Within rVV10, monoclinic PbCa$_2$Br$_6$ (space group C2/m, No. 12) (remark: without LO-TO splitting) is found to have a top zone-centre optical mode of 222 cm⁻¹. ilmenite-type VCuO$_3$ (space group R$\bar{3}$, No. 148) was studied in DD-RSH-CAM, where its computed largest spacing between adjacent energy levels near the Fermi level equals 1.724 eV and its computed energy gap between occupied and unoccupied states equals 1.724 eV. cubic InCoRhSc (space group F$\bar{4}$3m, No. 216) was studied in LDA, where its density of electronic states g(E) within roughly 0.2 eV on either side of the Fermi level equals 0.357 states/eV per atom and its average electron speed at the Fermi level equals 3.397 10⁵ m/s. The (001) surface of tetragonal NiBa$_2$O$_4$ (space group I4/mmm, No. 139) (12.9 Å thick film) was studied in OFR2, where its density of electronic states g(E) within roughly 0.2 eV on either side of the Fermi level equals 1.004 states/eV per atom.